Relaxed structures from a DFT study of interstitial Al at the C core of the Lomer edge dislocation in SiC (F-43m)

They can include metastable forms and reference structures, such as a clean host or a free molecule. Learned potentials proposed many of the starting structures, and made any amorphous part.

The defect in the dipole's cell (AlC280Si280, charge -1), relaxed in r2SCAN:
561
Lattice="15.3561 -15.482 -1.5404 15.3562 15.482 1.5401 0 0 12.3218" pbc="T T T"
Si 15.339 -13.818 0.002
C 13.932 -12.655 0.001
C 16.986 -12.721 0.001
Si 15.756 -9.397 0.001
Si 18.839 -9.434 0
Si 12.741 -9.331 0.001
Si 9.731 -9.223 0.001
C 14.276 -8.274 0
C 17.318 -8.303 0
C 20.439 -8.34 -0.001
C 8.19 -8.211 0
C 11.27 -8.223 0
Si 6.657 -5.171 0
Si 9.728 -5.171 0
Si 12.732 -5.08 0.001
Si 15.725 -4.993 0.001
Si 18.819 -4.939 -0.004
Si 21.989 -4.852 -0.02
Si 25.172 -4.905 0.009
C 8.192 -4.185 0
C 5.191 -4.067 0
C 11.194 -4.066 0
C 14.154 -3.911 0
C 17.197 -3.858 -0.001
C 20.33 -3.765 -0.013
C 26.817 -3.81 0.004
C 23.634 -3.713 0.004
Si 7.044 -1.042 0
Si 9.337 -1.042 -0.001
Si 4.199 -0.675 0
Si 12.18 -0.675 -0.001
Si 1.163 -0.582 0
Si 15.205 -0.577 -0.001
Si 18.252 -0.501 0.003
Si 28.799 -0.523 -0.001
Si 25.681 -0.403 0.005
Si 21.222 -0.306 0.071
C 15.085 -14.906 1.54
Si 14.087 -11.569 1.542
Si 17.138 -11.627 1.541
C 18.769 -10.554 1.541
C 15.672 -10.491 1.541
C 12.676 -10.393 1.538
Si 8.191 -7.197 1.541
Si 11.272 -7.2 1.541
Si 14.287 -7.203 1.541
Si 17.329 -7.187 1.539
Si 20.443 -7.182 1.536
Si 23.552 -7.19 1.538
C 6.647 -6.188 1.541
C 9.735 -6.189 1.541
C 12.774 -6.13 1.541
C 15.783 -6.088 1.541
C 18.867 -6.067 1.537
C 21.998 -6.011 1.53
Si 8.191 -3.179 1.54
Si 5.26 -3.021 1.54
Si 11.123 -3.02 1.54
Si 14.031 -2.821 1.54
Si 17.074 -2.754 1.539
Si 20.221 -2.664 1.539
Si 26.874 -2.682 1.537
Si 23.562 -2.521 1.503
C 6.777 -2.053 1.54
C 9.604 -2.052 1.539
C 3.944 -1.759 1.54
C 12.438 -1.759 1.539
C 15.448 -1.666 1.538
C 18.529 -1.601 1.535
C 28.561 -1.613 1.538
C 21.706 -1.457 1.522
C 25.361 -1.485 1.532
Si 6.249 1.441 1.541
Si 10.13 1.44 1.54
Si 3.068 1.603 1.542
Si 13.303 1.607 1.54
Si 16.375 1.679 1.545
Si 27.678 1.752 1.546
Si 24.832 2.041 1.539
Si 22.231 2.056 1.546
C 8.186 2.415 1.54
C 4.793 2.66 1.541
C 11.581 2.662 1.539
C 14.738 2.768 1.54
C 20.688 3.033 1.538
C 26.383 3.016 1.531
C 23.538 3.274 1.518
Si 6.629 5.958 1.54
Si 9.753 5.953 1.54
Si 12.899 6.042 1.54
Si 15.975 6.087 1.542
Si 18.989 6.157 1.543
Si 22.003 6.262 1.542
C 8.194 7.122 1.539
C 11.306 7.131 1.541
C 14.42 7.178 1.541
C 17.457 7.212 1.541
C 20.465 7.262 1.541
Si 19.011 10.401 1.541
Si 12.952 10.513 1.546
Si 16.025 10.482 1.542
C 14.557 11.615 1.54
C 17.591 11.57 1.54
Si 19.36 1.801 1.574
C 17.77 2.858 1.552
Si 15.332 -13.82 3.08
C 13.927 -12.657 3.08
C 16.982 -12.722 3.081
Si 15.755 -9.398 3.08
Si 18.838 -9.433 3.08
Si 12.738 -9.335 3.08
Si 9.727 -9.233 3.08
C 14.274 -8.276 3.08
C 17.317 -8.302 3.08
C 20.438 -8.338 3.078
C 8.19 -8.215 3.08
C 11.266 -8.229 3.08
Si 6.654 -5.169 3.08
Si 9.728 -5.169 3.08
Si 12.735 -5.078 3.08
Si 15.729 -4.992 3.08
Si 18.817 -4.947 3.08
Si 21.967 -4.868 3.074
Si 25.127 -4.877 3.076
C 8.191 -4.184 3.08
C 5.186 -4.066 3.08
C 11.196 -4.065 3.08
C 14.159 -3.91 3.08
C 17.207 -3.859 3.08
C 20.329 -3.787 3.079
C 26.765 -3.793 3.08
C 23.545 -3.671 3.068
Si 7.043 -1.041 3.08
Si 9.339 -1.041 3.08
Si 4.19 -0.676 3.081
Si 12.193 -0.676 3.079
Si 1.143 -0.584 3.081
Si 15.236 -0.582 3.08
Si 18.33 -0.517 3.081
Si 28.755 -0.523 3.08
Si 21.518 -0.381 3.084
Si 25.557 -0.387 3.081
C 5.907 0.379 3.081
C 10.472 0.379 3.079
C 2.813 0.517 3.081
C 13.564 0.521 3.078
C 16.643 0.585 3.079
C 19.729 0.685 3.083
C 27.345 0.667 3.08
C 22.717 1.042 3.073
C 24.36 1.038 3.075
Si 8.188 3.589 3.08
Si 4.919 3.77 3.081
Si 11.459 3.769 3.08
Si 14.591 3.857 3.082
Si 17.63 3.929 3.088
Si 20.601 4.088 3.083
Si 26.48 4.076 3.078
Si 23.541 4.254 3.074
C 6.6 4.794 3.08
C 9.775 4.792 3.08
C 12.963 4.927 3.08
C 16.052 5.002 3.084
C 19.05 5.1 3.08
C 22.017 5.245 3.076
C 25.07 5.24 3.074
Si 11.309 8.276 3.085
Si 14.415 8.285 3.083
Si 17.451 8.279 3.082
Si 20.465 8.283 3.082
C 9.768 9.439 3.087
C 12.884 9.399 3.085
C 15.957 9.393 3.082
C 18.964 9.354 3.082
Si 14.664 12.718 3.079
Si 17.708 12.657 3.08
C 16.289 13.812 3.079
C 15.085 -14.906 4.621
Si 14.087 -11.569 4.619
Si 17.138 -11.627 4.62
C 18.769 -10.553 4.621
C 15.672 -10.491 4.621
C 12.676 -10.393 4.622
Si 8.19 -7.196 4.619
Si 11.272 -7.199 4.618
Si 14.287 -7.202 4.62
Si 17.328 -7.189 4.621
Si 20.44 -7.186 4.621
Si 23.545 -7.19 4.62
C 6.646 -6.188 4.62
C 9.735 -6.188 4.619
C 12.774 -6.129 4.619
C 15.784 -6.087 4.62
C 18.864 -6.071 4.621
C 21.991 -6.018 4.62
Si 8.191 -3.178 4.62
Si 5.257 -3.021 4.62
Si 11.126 -3.02 4.62
Si 14.037 -2.821 4.62
Si 17.086 -2.755 4.62
Si 20.239 -2.663 4.621
Si 26.847 -2.673 4.62
Si 23.542 -2.53 4.62
C 6.776 -2.052 4.62
C 9.605 -2.052 4.62
C 3.939 -1.76 4.621
C 12.442 -1.76 4.62
C 15.458 -1.669 4.62
C 18.55 -1.61 4.62
C 28.543 -1.615 4.62
C 21.762 -1.483 4.62
C 25.328 -1.488 4.62
Si 6.247 1.441 4.62
Si 10.134 1.439 4.62
Si 3.064 1.602 4.621
Si 13.313 1.604 4.619
Si 16.395 1.67 4.62
Si 27.666 1.748 4.62
Si 19.41 1.762 4.62
Si 22.243 2.065 4.62
Si 24.833 2.058 4.62
C 8.185 2.415 4.62
C 4.79 2.66 4.621
C 11.586 2.661 4.619
C 14.749 2.763 4.619
C 17.797 2.838 4.62
C 20.695 3.036 4.62
C 26.387 3.025 4.62
C 23.542 3.293 4.62
Si 6.627 5.959 4.62
Si 9.751 5.954 4.62
Si 12.897 6.042 4.621
Si 15.973 6.09 4.621
Si 18.993 6.155 4.621
Si 22.007 6.254 4.62
C 8.19 7.124 4.62
C 11.302 7.131 4.623
C 14.417 7.179 4.622
C 17.458 7.211 4.621
C 20.469 7.258 4.621
Si 19.004 10.403 4.62
Si 12.922 10.527 4.62
Si 16.009 10.487 4.62
C 14.531 11.619 4.62
C 17.579 11.571 4.62
Si 15.339 -13.818 6.158
C 13.932 -12.655 6.16
C 16.986 -12.721 6.16
Si 15.756 -9.397 6.161
Si 18.839 -9.433 6.162
Si 12.741 -9.331 6.159
Si 9.731 -9.223 6.158
C 14.276 -8.274 6.16
C 17.318 -8.303 6.162
C 20.438 -8.339 6.163
C 8.189 -8.211 6.16
C 11.27 -8.223 6.159
Si 6.654 -5.17 6.16
Si 9.728 -5.169 6.159
Si 12.734 -5.078 6.159
Si 15.729 -4.992 6.16
Si 18.817 -4.948 6.162
Si 21.966 -4.868 6.167
Si 25.127 -4.878 6.164
C 8.191 -4.184 6.16
C 5.186 -4.066 6.16
C 11.196 -4.066 6.16
C 14.159 -3.911 6.16
C 17.207 -3.86 6.161
C 20.329 -3.787 6.162
C 26.764 -3.794 6.16
C 23.544 -3.671 6.172
Si 7.043 -1.041 6.16
Si 9.339 -1.041 6.16
Si 4.19 -0.676 6.161
Si 12.193 -0.676 6.16
Si 1.143 -0.584 6.16
Si 15.236 -0.582 6.16
Si 18.33 -0.517 6.16
Si 28.754 -0.523 6.16
Si 21.518 -0.381 6.157
Si 25.557 -0.387 6.16
C 5.907 0.379 6.161
C 10.471 0.379 6.16
C 2.813 0.517 6.161
C 13.564 0.521 6.159
C 16.643 0.585 6.16
C 19.729 0.685 6.156
C 27.345 0.667 6.161
C 22.717 1.042 6.167
C 24.36 1.038 6.165
Si 8.187 3.589 6.16
Si 4.918 3.771 6.161
Si 11.458 3.768 6.158
Si 14.591 3.856 6.157
Si 17.63 3.928 6.151
Si 20.601 4.087 6.158
Si 26.48 4.076 6.162
Si 23.541 4.254 6.166
C 6.599 4.795 6.16
C 9.773 4.791 6.159
C 12.963 4.925 6.158
C 16.052 5.001 6.155
C 19.05 5.099 6.16
C 22.017 5.245 6.164
C 25.07 5.239 6.165
Si 11.297 8.286 6.16
Si 14.407 8.289 6.159
Si 17.447 8.28 6.159
Si 20.464 8.284 6.159
C 12.871 9.407 6.16
C 15.951 9.396 6.16
C 18.961 9.355 6.16
C 9.746 9.459 6.16
Si 14.65 12.72 6.16
Si 17.702 12.658 6.16
C 16.28 13.81 6.16
C 15.105 -14.901 7.7
Si 14.089 -11.568 7.7
Si 17.14 -11.627 7.701
C 18.77 -10.554 7.702
C 15.673 -10.491 7.701
C 12.68 -10.389 7.7
Si 8.191 -7.195 7.699
Si 11.273 -7.198 7.699
Si 14.288 -7.202 7.7
Si 17.329 -7.187 7.703
Si 20.443 -7.182 7.706
Si 23.552 -7.191 7.702
C 6.646 -6.188 7.7
C 9.735 -6.189 7.7
C 12.775 -6.129 7.7
C 15.784 -6.087 7.7
C 18.867 -6.067 7.705
C 21.998 -6.011 7.711
Si 8.191 -3.179 7.7
Si 5.259 -3.022 7.701
Si 11.123 -3.021 7.7
Si 14.031 -2.822 7.701
Si 17.074 -2.755 7.702
Si 20.22 -2.665 7.703
Si 26.874 -2.682 7.702
Si 23.562 -2.52 7.738
C 6.777 -2.053 7.7
C 9.604 -2.053 7.7
C 3.943 -1.76 7.701
C 12.438 -1.759 7.7
C 15.447 -1.667 7.702
C 18.529 -1.601 7.705
C 28.56 -1.613 7.703
C 21.705 -1.457 7.719
C 25.361 -1.485 7.708
Si 6.249 1.441 7.7
Si 10.13 1.44 7.699
Si 3.068 1.603 7.7
Si 13.303 1.606 7.698
Si 16.376 1.679 7.694
Si 19.36 1.8 7.666
Si 27.678 1.752 7.695
Si 24.832 2.042 7.701
Si 22.231 2.056 7.694
C 8.185 2.415 7.7
C 4.792 2.661 7.701
C 11.581 2.662 7.698
C 14.738 2.767 7.697
C 17.77 2.857 7.687
C 20.688 3.033 7.703
C 26.383 3.016 7.708
C 23.538 3.274 7.722
Si 6.627 5.958 7.701
Si 9.75 5.954 7.699
Si 12.897 6.041 7.696
Si 15.974 6.087 7.696
Si 18.988 6.157 7.697
Si 22.002 6.262 7.698
C 8.19 7.124 7.701
C 11.302 7.131 7.696
C 14.417 7.177 7.697
C 17.455 7.212 7.698
C 20.464 7.262 7.699
Si 19.004 10.403 7.7
Si 12.922 10.526 7.699
Si 16.009 10.487 7.7
C 14.531 11.619 7.7
C 17.579 11.571 7.7
Si 15.344 -13.816 9.241
C 13.936 -12.655 9.241
C 16.988 -12.721 9.242
Si 15.757 -9.397 9.241
Si 18.839 -9.434 9.242
Si 12.742 -9.33 9.241
Si 9.731 -9.221 9.24
C 14.277 -8.274 9.241
C 17.318 -8.303 9.242
C 20.439 -8.34 9.242
C 8.189 -8.212 9.24
C 11.27 -8.222 9.24
Si 6.656 -5.171 9.24
Si 9.728 -5.17 9.24
Si 12.732 -5.079 9.24
Si 15.726 -4.993 9.24
Si 18.819 -4.94 9.246
Si 25.172 -4.907 9.23
C 8.191 -4.185 9.24
C 5.19 -4.067 9.241
C 11.194 -4.066 9.24
C 14.154 -3.911 9.241
C 17.197 -3.859 9.242
C 26.817 -3.81 9.236
C 23.633 -3.716 9.235
Si 7.044 -1.042 9.24
Si 9.337 -1.042 9.24
Si 4.199 -0.675 9.241
Si 12.18 -0.675 9.24
Si 1.162 -0.582 9.241
Si 15.205 -0.577 9.24
Si 18.252 -0.502 9.238
Si 28.799 -0.523 9.241
Si 25.679 -0.403 9.236
Si 21.222 -0.306 9.17
C 5.911 0.38 9.241
C 10.464 0.381 9.24
C 2.823 0.519 9.241
C 13.547 0.525 9.239
C 16.604 0.598 9.239
C 27.382 0.673 9.239
C 19.613 0.754 9.197
Si 8.188 3.589 9.24
Si 4.92 3.77 9.241
Si 11.456 3.77 9.239
Si 14.586 3.858 9.238
Si 17.624 3.93 9.234
Si 20.589 4.098 9.232
Si 26.484 4.085 9.238
Si 23.542 4.279 9.237
C 6.6 4.794 9.241
C 9.773 4.792 9.239
C 12.96 4.928 9.238
C 16.048 5.001 9.238
C 19.041 5.104 9.238
C 22.009 5.253 9.24
C 25.075 5.251 9.239
Si 11.309 8.276 9.234
Si 14.415 8.284 9.236
Si 17.45 8.278 9.239
Si 20.463 8.284 9.239
C 9.768 9.439 9.232
C 12.884 9.398 9.234
C 15.957 9.393 9.238
C 18.963 9.354 9.24
Si 14.664 12.718 9.241
Si 17.708 12.657 9.241
C 16.289 13.812 9.241
Si 21.989 -4.853 9.261
C 20.33 -3.765 9.254
C 22.667 1.021 9.292
C 24.382 1.003 9.281
C 15.105 -14.901 10.783
Si 14.089 -11.568 10.783
Si 17.14 -11.627 10.783
C 18.77 -10.554 10.782
C 15.673 -10.491 10.782
C 12.68 -10.389 10.781
Si 8.191 -7.196 10.781
Si 11.273 -7.198 10.781
Si 14.288 -7.202 10.782
Si 17.329 -7.187 10.782
Si 20.443 -7.184 10.782
Si 23.557 -7.192 10.781
C 6.647 -6.188 10.781
C 9.735 -6.189 10.781
C 12.775 -6.129 10.781
C 15.784 -6.087 10.782
C 18.867 -6.068 10.782
C 22.001 -6.019 10.781
Si 8.191 -3.18 10.781
Si 5.267 -3.023 10.781
Si 11.117 -3.021 10.781
Si 14.011 -2.822 10.781
Si 17.024 -2.751 10.781
Si 27.041 -2.703 10.781
Si 20.13 -2.608 10.782
Si 24.001 -2.607 10.778
C 6.781 -2.053 10.781
C 9.6 -2.053 10.781
C 3.958 -1.758 10.782
C 12.425 -1.758 10.781
C 15.412 -1.662 10.781
C 18.437 -1.59 10.781
C 28.661 -1.614 10.781
C 25.665 -1.51 10.782
C 21.253 -1.174 10.783
Al 23.087 -0.476 10.779
Si 6.251 1.441 10.781
Si 10.126 1.441 10.78
Si 3.071 1.604 10.782
Si 13.297 1.609 10.78
Si 16.364 1.682 10.781
Si 19.352 1.798 10.781
Si 27.684 1.756 10.781
Si 22.218 2.139 10.781
Si 24.84 2.087 10.78
C 8.185 2.415 10.781
C 4.794 2.661 10.782
C 11.578 2.663 10.779
C 14.731 2.77 10.78
C 17.765 2.854 10.78
C 26.395 3.029 10.781
C 20.663 3.051 10.781
C 23.545 3.315 10.781
Si 6.629 5.958 10.782
Si 9.753 5.953 10.78
Si 12.898 6.042 10.779
Si 15.974 6.087 10.78
Si 18.988 6.157 10.781
Si 22.001 6.263 10.781
C 8.194 7.122 10.781
C 11.305 7.131 10.779
C 14.419 7.177 10.779
C 17.456 7.212 10.78
C 20.463 7.262 10.781
Si 19.011 10.401 10.78
Si 12.952 10.512 10.774
Si 16.025 10.482 10.779
C 14.556 11.615 10.78
C 17.59 11.57 10.781
C 5.911 0.38 12.322
C 10.464 0.381 12.321
C 2.823 0.519 12.323
C 13.547 0.525 12.321
C 16.604 0.599 12.322
C 27.382 0.673 12.324
C 22.669 1.02 12.269
C 24.382 1.002 12.28
Si 8.188 3.589 12.322
Si 4.92 3.77 12.323
Si 11.456 3.77 12.321
Si 14.586 3.859 12.322
Si 17.625 3.93 12.327
Si 20.589 4.098 12.33
Si 26.484 4.085 12.324
Si 23.542 4.279 12.324
C 6.601 4.794 12.322
C 9.774 4.792 12.321
C 12.96 4.928 12.321
C 16.049 5.002 12.322
C 19.041 5.104 12.323
C 22.01 5.253 12.322
C 25.075 5.251 12.322
Si 11.313 8.277 12.321
Si 14.418 8.283 12.321
Si 17.452 8.278 12.322
Si 20.465 8.284 12.322
C 9.772 9.442 12.321
C 12.889 9.399 12.321
C 15.961 9.393 12.321
C 18.965 9.354 12.322
Si 14.726 12.715 12.321
Si 17.731 12.656 12.321
C 16.327 13.814 12.322
C 19.613 0.756 12.365
